We ran AM05+SOC on Na2AcBiSe4 (space group P2/m) (remark: doubtful: it includes the strain energy of another functional's geometry) and found that its ΔEf is -1.16 eV atom⁻¹.

When TaAl4 (space group I4/m) is calculated with HSE, the ΔEf is -0.21 eV atom⁻¹.

When BaAgBiSe3 (space group P2_1/m) is calculated with r²SCAN, the lattice parameter a is 8.825 Å, the lattice constant b is 4.323 Å, the lattice parameter c is 9.528 Å, the crystal density is 6.531 g cm⁻³, the ⟨dNN⟩ is 2.889 Å and the conventional unit cell angle β is 104.8 °.

When KNaCdTe2 (space group I-4m2) is calculated with WC, the mh* (harmonic average over directions) is 0.259 m₀, the polycrystalline shear modulus in the Voigt-Reuss-Hill approximation is 4.76 GPa, the modulus of elasticity (Hill average) is 13.21 GPa, the c11 is 39.29 GPa and the c12 is 9.22 GPa.

We ran WC on NbZrGe2As2 (space group P4mm) and found that its computed band gap is 0.00 eV.

We ran Stillinger-Weber (force field) on CdZn5SSe5 (space group Cm) (sheared by +3.6% between the [001] and [010] axes) and found that its strain energy Es is 2.905 meV per atom and its shear component of the stress tensor is 1.117 GPa.

When LuMgPO (space group R-3m) is calculated with GGA-PBEsol, the ΔEf is -1.96 eV atom⁻¹.

We ran HSE12s on Zr2Ti2BiSb (space group I4mm) and found that its computed band gap is 0.00 eV.

We ran PBEsol+SOC on LaNi2Si2 (space group I4/mmm) and found that its average DOS within approximately ±0.4 eV of the Fermi level is 0.808 states/eV per atom.

We ran GGA-PBEsol on YNi4In (space group F-43m) and found that its minimum optical phonon frequency ω_min at the Γ point (imaginary modes negative) is 120.8 cm^-1.

When Sn2SSeTe2 (space group P3m1) (-2% biaxial strain in the (0001) plane) is calculated with rVV10 (remark: without LO-TO splitting), the ω_max(Γ) is 244 cm^-1.

When Al5P2As2Sb (space group R3m) is calculated with PBE0, the computed Eg^dir is 2.161 eV.

When LiCa2AgBr6 (space group R3) (uniaxial [1-100] strain of +4.5%, laterally clamped) is calculated with HSE (remark: without LO-TO splitting), the ω_max(Γ) is 208 cm^-1.

When CdSnZn2Te4 (space group I-4) is calculated with GGA-PBEsol (remark: without LO-TO splitting), the ω_max(Γ) is 178 cm^-1.

When VTi2Se6 (space group R-3) is calculated with r2SCAN+D3(BJ), the total magnetic moment per atom is 0.13 μ_B/atom.

We ran HSE06+D3 on HgGaSeI (space group P3m1) and found that its V/N is 30.1 Å³ per atom.